Calculated properties

NaNpO₂(CO₃) [Pmn2₁] / DFT-r2SCAN / total magnetic moment per atom: 0.25 μB/atom
Ra₂AmOsO₆ [Fm3̄m], recoil-free γ-ray resonance absorption by osmium-189 / DFT-r2SCAN / Os isomer shift relative to a ¹⁸⁹Ir source: 0.15 mm/s
HfZr₈ [I4/mmm] / DFT-r2SCAN / N(E_F): 1.44 per eV per atom
Li₂ZnSi [P6₃/mmc] / DFT-r2SCAN / distance between the nearest zinc and silicon atoms: 2.42 Å / NN Li–Li separation: 2.73 Å
La₄PtAsS₂ [P2/m] / r²SCAN+rVV10 / V/N: 27.0 Å³ per atom
BaCuSb [I4₁md] / r²SCAN + SOC / magnitude of the valence-band spin splitting: 11 meV / energy separation of the spin-split conduction bands: 0.00 meV / conduction-band spin-splitting coefficient α: 0.25 eV Å
Ca2Fe2Si2N [C2/m] / DFT-r2SCAN / second-order elastic constant C11: 190 GPa / second-order elastic constant C12: 45.3 GPa / second-order elastic constant C13: 39.8 GPa / second-order elastic constant C22: 152 GPa / second-order elastic constant C23: 62.8 GPa / second-order elastic constant C33: 144 GPa
AlCrMoO₆ [P4₂nm] / r²SCAN+U / number of electrons in occupied 2p states per O atom: 4.9 / centroid of the occupied O 2p PDOS (E_VBM = 0): -3.67 eV